Computed values

DFT (r2SCAN) predicts that Li4IrO4 [Pmmm, no. 47] has an E_f of -1.56 eV per atom. r2SCAN+U predicts that lithium iron silicate [I212121, no. 24] has an E_f of -2.47 eV per atom. DFT (r2SCAN) gives BaCdAs [C2/m] an E_f of -0.94 eV per atom. DFT-PBE gives LuCo2Be2 [I4/mmm, no. 139] an E_f of -0.23 eV per atom. DFT-PBE predicts that MgH2P2O5 [C2] has an E_f of -1.82 eV per atom. DFT (r2SCAN) gives Co3TaMo4N8 [P63/mmc, no. 194] an E_f of -0.49 eV per atom. DFT-PBE gives RbBiF6 [R-3m] an E_f of -2.21 eV per atom. r2SCAN+U predicts that Co3F8 [P-1, no. 2] has an E_f of -2.17 eV per atom.